With DFT (PBEsol), we obtain for SrYCuSe3 (space group P2_1/m) (remark: without LO-TO splitting) a highest Γ-point phonon frequency of 210 cm⁻¹.

With DFT (PBEsol), we obtain for LaZn2GaGe (space group Imm2) (remark: without LO-TO splitting) a highest Γ-point phonon frequency of 239 cm⁻¹.

With PET-MAD-S 1.6 (machine-learned potential), we obtain for SrMgZnGe2 (space group I-4m2) (remark: without LO-TO splitting) a highest Γ-point phonon frequency of 280 cm⁻¹.

Calculations on BaLaNi2As2 (space group P-3m1) with DFT (PBEsol) (remark: without LO-TO splitting) yield a highest Γ-point phonon frequency of 242 cm⁻¹.

With PET-OMat-S (machine-learned potential), we obtain for CrAsTe (space group Pca2_1) (remark: without LO-TO splitting) a highest Γ-point phonon frequency of 242 cm⁻¹.

With DFT (PBEsol), we obtain for In5NP3As (space group R3m) (remark: without LO-TO splitting) a highest Γ-point phonon frequency of 495 cm⁻¹.

Calculations on Mg5S4Se (space group I4/mmm) with PET-OMat-S (machine-learned potential) (remark: without LO-TO splitting) yield a highest Γ-point phonon frequency of 343 cm⁻¹.

With DFT (PBEsol), we obtain for BaAg2Bi2 (space group P2_1/m) (remark: without LO-TO splitting) a highest Γ-point phonon frequency of 140 cm⁻¹.

With DFT (PBEsol), we obtain for In2GaP2As (space group Cm) (remark: without LO-TO splitting) a highest Γ-point phonon frequency of 349 cm⁻¹.

Calculations on SrAg2SeTe (space group P3m1) with MACE-MPA-0 (machine-learned potential) (remark: without LO-TO splitting) yield a highest Γ-point phonon frequency of 136 cm⁻¹.

With DFT (PBEsol), we obtain for LaRhGe (space group I4_1md) (remark: without LO-TO splitting) a highest Γ-point phonon frequency of 263 cm⁻¹.

Calculations on Mn3Fe2Co2 (space group R-3m) with DFT (PBEsol) (remark: without LO-TO splitting) yield a highest Γ-point phonon frequency of 301 cm⁻¹.

Calculations on Cu2CdSiSSe3 (space group Cm) with PET-OMAD-S (machine-learned potential) (remark: without LO-TO splitting) yield a highest Γ-point phonon frequency of 454 cm⁻¹.

Calculations on VMn2Zn (space group P4/mmm) with DFT (PBEsol) (remark: doubtful; without LO-TO splitting) yield a highest Γ-point phonon frequency of 268 cm⁻¹.

Calculations on MgCd4Se2Te3 (space group Cm) with MACE-MPA-0+D3(BJ) (machine-learned potential) (remark: without LO-TO splitting) yield a highest Γ-point phonon frequency of 275 cm⁻¹.

With DFT (PBEsol), we obtain for Ru2CuO6 (space group P4_2/mnm) (remark: without LO-TO splitting) a highest Γ-point phonon frequency of 744 cm⁻¹.

With DFT (r2SCAN), we obtain for CuSbTe (space group Pnma) (remark: without LO-TO splitting) a highest Γ-point phonon frequency of 197 cm⁻¹.

Calculations on ZrCoZn (space group P-62m) with DFT (PBEsol) (remark: without LO-TO splitting) yield a highest Γ-point phonon frequency of 252 cm⁻¹.

Calculations on HfZrBi (space group Pnma) with SevenNet-l3i5 (machine-learned potential) (remark: without LO-TO splitting) yield a highest Γ-point phonon frequency of 148 cm⁻¹.

With GAM, we obtain for ScZrNi2 (space group Fm-3m) (remark: without LO-TO splitting) a highest Γ-point phonon frequency of 255 cm⁻¹.

Calculations on Ti4Nb2Mo (space group P-1) with PET-OMAD-S (machine-learned potential) (remark: without LO-TO splitting) yield a highest Γ-point phonon frequency of 226 cm⁻¹.

With DFT (PBEsol), we obtain for LaPdAuAg (space group R3m) (remark: without LO-TO splitting) a highest Γ-point phonon frequency of 179 cm⁻¹.

Calculations on MnRhAs (space group P6_3mc) with DFT (PBEsol) (remark: without LO-TO splitting) yield a highest Γ-point phonon frequency of 260 cm⁻¹.

Calculations on FePt8 (space group I4/mmm) with MACE-MPA-0 (machine-learned potential) (remark: without LO-TO splitting) yield a highest Γ-point phonon frequency of 187 cm⁻¹.